Simulation summary

Crystal & System & Method & Average magnesium–oxygen bond length [Å] & Average magnesium–nitrogen bond length [Å] & Closest intermolecular O···H contact [Å] & Closest intermolecular C···H contact [Å] & Closest intermolecular O···N contact [Å] & Closest intermolecular Mg···N contact [Å] \\
\hline
solid Mg(thd)2(en) & molecular crystal, space group P-1, 4 formula units per primitive cell, an ordered model of a disordered crystal & rev-vdW-DF2 & 2.049 & 2.227 & 1.90 & 2.65 & 2.86 & 3.65 \\